Task: estimate the RPBE//rev-vdW-DF2 result for the CHCHCHCCCHO* + O* → CHCHCHCCCO* + OH* step on the (10-11) surface of Ru.
Answer: activation energy relative to the separately adsorbed reactants 2.07 eV

Task: estimate the RPBE//rev-vdW-DF2 result for the reaction Mo(OH)F4* + H* → MoF4* + H2O* on Mo(110) (remark: a lower path, on which other bonds change too, may exist).
Answer: activation energy relative to the separately adsorbed reactants 1.75 eV